Simulation summary

formula  space group  case  functional  r2SCAN energy change on adsorption of H2O without dissociation [eV]
FeNiB(001)  C2, no. 5  -  r²SCAN  -0.72
Mg2Pt13Ag5(001)  C2/m, no. 12  -  r²SCAN  -0.34
Ir3Si(101)  I4/mcm, no. 140  -  r²SCAN  -0.64
MgCuGaSn3As6(001)  P-42m, no. 111  -  r²SCAN  -0.47
Ga9Ge2BiAs6(100)  C2, no. 5  -  r²SCAN  -0.83
GdNi4Al(110)  Cmmm, no. 65  -  r²SCAN  -0.82
V5WO12  Cmmm  (100) surface  r²SCAN  -0.96
Co2MoN3(010)  Imm2, no. 44  -  r²SCAN  -0.96
Ti2TaRe2Au2(001)  I4/mmm, no. 139  -  r²SCAN  -0.29
Ni3Si(110)  I-4, no. 82  -  r²SCAN  -0.59
Ni4N  Pm-3m  (100) surface  r²SCAN  -0.74
Pt2CoGa  I4/mmm  (112) surface  r²SCAN  -0.59